Calculated properties

tetragonal NiMn4N5 (nickel manganese nitride) (space group I4/mmm) was studied in r²SCAN, where its net magnetization equals 0.00 μ_B/atom.
rhombohedral YAlF6 (yttrium aluminum fluoride) (space group R-3) was studied in DD-RSH-CAM with spin-orbit coupling, where its theoretical energy band gap equals 14.58 eV.
Within r2SCAN+rVV10, 1T-HfSe2 is found to have a shear elastic modulus of 25 GPa and a modulus of elasticity in tension of 61 GPa.
Ti6SiN4 (space group Cmcm) was studied in r²SCAN, where its E_f equals -1.62 eV atom⁻¹.
Within PBEsol, with HSE06's band energies, TmAgGeTe3 (space group P3m1) (carriers: holes) is found to have a relative contribution of acoustic modes to the resistivity of holes, to the nearest 5% of 10 % and a m*_DOS,h (HSE06 bands) of 1.57 m0.
trigonal MnAl2Sb2Te (space group P3m1) was studied in HSE, where its theoretical minimum direct band gap equals 1.32 eV.
orthorhombic ordered Mg0.25Cd0.75Sb2 (space group C222) was studied in r2SCAN+rVV10, where its E_f equals -0.09 eV atom⁻¹.
CaCu6O8 (space group Fm-3m) was studied in r²SCAN, where its solar absorptance of a flat surface equals 70 %, its visible light transmittance of a film 10 nm thick equals 66 %, its plasmonic figure of merit −ε′/ε″ at 633 nm equals 0.00, its reflectivity at 633 nm equals 24 %, its ⟨ε2^inter⟩ (λ = 800–2500 nm) equals 10.0 and its ⟨σ_abs⟩/V over the 700–1350 nm band for a small sphere in H₂O equals 11.0 μm² per μm³.
orthorhombic SrRu2H6 (strontium ruthenium hydride) (space group Pnma) was studied in HSE, where its theoretical energy band gap equals 1.81 eV.
Within Boltzmann equation in PET-MAD, on a structure that the potential relaxed and DFT didn't, tetragonal YSeF (space group P4/nmm) (temperature: 300) is found to have a mean lattice thermal conductivity κL at room temperature (BTE, machine learning potential) of 3.77 W/(m·K), a MLIP-BTE lattice thermal conductivity κL in the best-conducting direction at room temperature of 4.36 W/(m·K), a lowest principal lattice thermal conductivity (LTC) at room temperature from a phonon BTE calculation with a machine learning potential (MLP) of 2.59 W/(m·K), a κL,max/κL,min at room temperature (MLIP, BTE) of 1.68, an average lattice thermal conductivity without isotope scattering at room temperature from the Boltzmann transport equation with a machine-learned interatomic potential of 3.82 W/(m·K) and an average phonon linewidth-to-frequency ratio at room temperature from the Boltzmann transport equation with a machine-learned interatomic potential of 3.28 %.
hexagonal ScTi2W2MoC6 (space group P6_3/mmc) was studied in r²SCAN, where its atomic volume equals 10.4 Å^3/atom.
monoclinic SiTeS (space group P2_1/c) was studied in HSE06 with spin-orbit coupling where it matters, over all directions, where its electron effective mass m* equals 0.71 m0.
Within r²SCAN, the (331) surface of LiRu2Si (space group Fm-3m) is found to have a vacuum work function of 3.75 eV.
LaTa2O6 (space group P4/mmm) was studied in r2SCAN, from the optical spectrum, where its ħω_p (Drude) equals 2.95 eV.
tetragonal CsIr2As2 (cesium iridium arsenide) (space group I4/mmm) (spin-orbit: if heavy) was studied in the Boltzmann equation for a metal (on r2SCAN's electron-phonon coupling, with PBEsol's spin-orbit correction), where its ρph(300 K) from r2SCAN with any SOC correction equals 30.13 μΩ·cm, its intrinsic (phonon-limited) resistivity along the easy transport direction at room temperature equals 21.65 μΩ·cm, its electrical resistivity anisotropy ratio (max/min) equals 6.42, its r2SCAN electron mean free path at room temperature, including any spin-orbit correction equals 10.0 nm, its Drude momentum relaxation time of electrons at room temperature in r2SCAN, with any spin-orbit coupling correction included equals 15.6 fs and its r2SCAN resistivity of a square wire of width 8 nm at room temperature, including any spin-orbit correction equals 44.2 μΩ·cm.
tetragonal NaHoF4 (sodium holmium fluoride) (space group P4/nbm) was studied in r2SCAN0 (remark: without LO-TO splitting), where its highest optical phonon frequency at Γ equals 488 1/cm.
Within r²SCAN, hexagonal NbBeSi (niobium beryllium silicide) (space group P6_3/mmc) is found to have a compression modulus of 178 GPa.
rhombohedral Ba2AgP (barium silver phosphide) (space group R-3m) was studied in r2SCAN+rVV10, where its E_f equals -0.76 eV atom⁻¹.
Within r2SCAN+D4, orthorhombic AsP (space group Pnma) is found to have a net magnetization of 0.00 μ_B/atom.
The (010) surface of Ca3WN3 (space group Cmcm) was studied in r²SCAN, where its specific surface energy equals 0.79 J m⁻².
Within r2SCAN+rVV10, rhombohedral SrHgO2 (strontium mercury oxide) (space group R-3m) is found to have a shear elastic modulus of 11 GPa and a modulus of elasticity in tension of 32 GPa.
Within r²SCAN, tetragonal HfZrCu intermetallic (space group P4/nmm) is found to have a shear elastic modulus of 54 GPa and a modulus of elasticity in tension of 141 GPa.
orthorhombic ordered Cs2Ga0.5Al0.5Bi2 (space group Pnma) was studied in DD-r2SCANH with spin-orbit coupling, where its theoretical energy band gap equals 1.40 eV.
Within r2SCAN+rVV10, Ag2HgSnS4 (space group I-42m) is found to have an atomic volume of 24.3 Å^3/atom.